Formula & Symmetry & Case & Theory & Remark & Result \\
\hline
FePd3Au & C2/c & - & PBEsol & - & lowest optical phonon at the zone centre (negative if imaginary) 50.60 cm⁻¹ \\
AlIn2Ga3PAs5 & R3 & - & HSE06 & - & volume 24.1 Å³ per atom \\
Ta2WC3(001) & I4/mmm & 6.6 Å thick film & TM & - & density of states within about 0.2 eV of the Fermi level 0.436 states/eV per atom \\
LaPtPdAl2 & P4/nmm & (100) surface, 6.5 Å film & HSE06 & - & calculated band gap 0.00 eV \\
cobalt distannide (CoSn2) & I4/mcm & gallium atom occupying a cobalt lattice site, sublattice concentration 1/8 & PBEsol & - & substitution energy 0.92 eV \\
SrAuO2 & C2/m & phosphorus atom occupying an oxygen lattice site (4-fold site), sublattice concentration 1/12 & HSE06 & - & lattice constant a 7.171 Å; lattice constant b 10.07 Å; lattice constant c 3.658 Å; mean distance from the doped site to its 2 nearest neighbours 2.248 Å; change in volume per atom 4.155 % \\
Ba2Ca2Ag4TeS3F4 & I4mm & - & SevenNet-l3i5 (machine-learned potential) & - & volume 20.8 Å³ per atom \\
BaCaCdAs2(100) & Cmc21 & 6.6 Å thick film & LDA & - & ionization potential 3.97 eV \\
Pd6Ag2B & Fm-3m & (111) surface, 4.6 Å film & r2SCAN+SOC & doubtful & density of states within about 0.2 eV of the Fermi level 0.475 states/eV per atom \\
TiTaGe(001) & I4/mmm & 14.1 Å thick film & LDA & doubtful: it includes the strain energy of another functional's geometry & surface energy 1.58 J/m² \\
BaNiSe2O8 & R-3 & neutral vacant oxygen site (3-fold site), 36 atoms per supercell, pure elements as reference & SOGGA11 & doubtful: it includes the strain energy of another functional's geometry & formation energy 0.32 eV \\
BaFe2Si2 & I4/mmm & (101) surface, 15.2 Å film & r2SCAN & doubtful: the cells may be in different spin or electronic states, so their differences needn't come from the stated change & surface energy 0.56 J/m² \\